First-principles data

With PBEsol ΔSCF on r²SCAN+rVV10 geometries, we obtain for an N atom (in C8H25HfN4; bonded to 2 C and Hf; one of 3 alike) of reacted Hf(NMe2)4 (turned into C8H25HfN4 (with H from the slab, on O)) on OH- and NH-covered beta-phase Si3N4(0001) (6.0 and 6.0 per nm², respectively) (coverage 0.67 × 10¹⁴ cm⁻²) (remark: its lab check passed, but had no case like this; the surface is metastable, as it has a lower form; other products may be lower) a N 1s binding energy (referenced to the vacuum level of the adsorbate-free surface, calibrated to one measured line) of 403.00 eV and a N 1s binding energy shift relative to the substrate peak of 0.09 eV.

With HSE06 ΔSCF on r²SCAN+rVV10 geometries, we obtain for an N atom (in a molecule with no bond to the surface; bonded to 2 H and C; accepting an H bond from O, donating an H bond to O) of intact adsorbed BuNH2 on α-cristobalite SiO2(101) with 4.9 single silanols per nm² (coverage 0.61 per nm²) (remark: its lab check passed, but had no case like this) a N 1s binding energy (referenced to the vacuum level of the adsorbate-free surface, calibrated to one measured line) of 405.35 eV.